Crystal & Symmetry & System & Method & Remark & Highest-frequency Γ mode without LO–TO splitting [cm-1] \\
\hline
Zr3S5Te & P3m1 & at 1.5 GPa & r²SCAN+D3(BJ) & without LO-TO splitting & 350 \\
AsC2SZr4 & P-6m2 & - & DFT-PBEsol & without LO-TO splitting & 554 \\
Ga2MgO6Ti & R3 & - & DFT-r2SCAN & without LO-TO splitting & 703 \\
C2LaNY2 & P-3m1 & (0001)-plane biaxial strain: -1% & DFT-HSE06 & without LO-TO splitting & 485 \\
Al3Ru2 & I4/mmm & -1% [100] uniaxial strain & DFT-r2SCAN & without LO-TO splitting & 415 \\
Au4AgIn & C2/m & -1.6% uniaxial strain along [001] & PET-OMAD-S (machine-learned potential) & without LO-TO splitting & 161 \\
Ni3Sn4 & C2/m & shear strain of +3.6% between the [010] and [100] directions & PET-OMat-S (machine-learned potential) & without LO-TO splitting & 237 \\
Cd5S4Te2Zn & P1 & - & DFT-HSE06 & without LO-TO splitting & 285 \\